DFT results

formula	symmetry	theory	calculated smallest direct gap [eV]
MnBa2Te3	Pnma, no. 62	HSE06	2.09
KH2PO3S	Cm, no. 8	HSE06	6.05
Sr3Si2As4	C2/c, no. 15	HSE06	1.49
Al3K4Si3O12Cl	P-43n, no. 218	HSE06	6.30